At the HSE06 level, rhombohedral Na$_{2}$TiTeO$_{6}$ (R$\bar{3}$, rhombohedral) shows a wavenumber of the lowest-lying optical phonon at the Brillouin zone centre (negative if imaginary) of 72.62 cm⁻¹.

At the MACE-MPA-0 (machine-learned potential) level, rhombohedral Pb$_{3}$Hg$_{2}$S$_{3}$Te$_{2}$ (R3m, rhombohedral) shows a wavenumber of the lowest-lying optical phonon at the Brillouin zone centre (negative if imaginary) of -37.28 cm⁻¹.